amorphous InGaZnO4 with 6.9 OH per nm², band of the bend of OH bonded to Ga and In (the higher in wavenumber of 2 such; one mode per cell) at the reacting site before the step O-H* + Si2Cl6 → O-Si(SiCl3)Cl2* + HCl (SiCl3 = trichlorosilyl), 1.2 nm² cell by rev-vdW-DF2 (remark: such values missed their lab check in r2SCAN+rVV10; one small patch, and a learned potential made the glass) → harmonic normal-mode frequency 918 1/cm
hydroxylated α-Al2O3(0001) with a bridging OH density of 15.3 nm⁻², band of the rock of CH2 bonded to two C (the higher in wavenumber of 2 such; one mode per cell) at the reacting site after the step Ru(chd)(CO)3 → Ru(chd)(CO)2* + CO (chd = 1,3-cyclohexadiene), 1.4 nm² cell by rev-vdW-DF2 (remark: such values missed their lab check in r2SCAN+rVV10; the product may have lower forms) → harmonic normal-mode frequency 1015 1/cm